[r2SCAN] MgAu2GeS4 (P-42c): ΔH_f = -0.55 eV atom⁻¹
[r2SCAN+U] trigonal GeLi2Mn3O6 (P31m): cell volume per atom = 12.2 Å³ per atom
[G0W0 with the Bethe-Salpeter equation (from r2SCAN)] Rb2B4O7 (P-1): calculated E_g^opt (G0W0+BSE) = 6.96 eV, lowest zero-momentum exciton energy E_X (G0W0/BSE) = 7.01 eV, calculated binding energy of the exciton associated with the optical gap = 0.98 eV
[PBEsol] hexagonal OZr3(10-13) surface (P6222): electron work function = 3.63 eV
[r2SCAN+U] rhombohedral Au6Co9O20 (R-3m): largest local moment = 2.58 μB, magnetic polarization J = 0.47 T, spin polarization ratio at the Fermi energy (absolute value) = 99 %, energy of the lowest non-ferromagnetic order relative to the ferromagnetic state = 209.9 meV per magnetic atom
[r2SCAN+rVV10] rhombohedral Na3PbS (R-3m): ΔH_f = -0.82 eV atom⁻¹
[r2SCAN+rVV10] Nb2Te3 (Cmc21), no spin: calculated E_g = 0.00 eV
[r2SCAN] hexagonal C2CrLa (P63/mmc): largest local moment = 1.55 μB, magnetic polarization J = 0.00 T, spin polarization ratio at the Fermi energy (absolute value) = 0.00 %, energy of the lowest non-ferromagnetic order relative to the ferromagnetic state = -83 meV per magnetic atom
[r2SCAN+rVV10] HgGeSe (P21/m), (111) surface (remark: perhaps lowered by a distortion): surface energy σ = 0.38 J/m2
[the learned potential PET-MAD, at its own relaxed structure and not DFT's] orthorhombic GeIrO4 (Cmcm): equilibrium volume predicted by a machine-learned interatomic potential = 11.66 Å³ per atom, MLIP formation energy (MLIP-relaxed structures) = -1.120 eV atom⁻¹, ΔE_MLIP vs. competing phases (all phases MLIP-relaxed) = 262 meV/atom
[r2SCAN] orthorhombic AgCu2Sn (Pmmn): theoretical density = 9.38 g/cm3, atomization energy per atom = 3.40 eV atom⁻¹, total DOS at the Fermi energy = 0.257 per eV per atom
[diffusion Monte Carlo on cohesion (with LDA's fixed nodes)] orthorhombic F7H8KN2Si (P212121): diffusion Monte Carlo cohesive energy = 4.00 eV atom⁻¹
[r2SCAN] rhombohedral CrFe9Mn6Ti6Zr2(10-11) surface (R-3m): surface energy σ = 2.52 J/m2
[r2SCAN+rVV10] monoclinic MgNa4O6W(10-1) surface (C2): ionisation energy = 4.17 eV
[r2SCAN] Co2Pd3 (I4/mmm): theoretical density = 10.74 g/cm3, formation energy ΔE_cp relative to the most competing phases = 35 meV/atom, atomization energy per atom = 4.34 eV atom⁻¹, total DOS at the Fermi energy = 0.80 per eV per atom
[HSE06] rhombohedral lithium hexafluoroarsenate (R-3): calculated E_g = 8.41 eV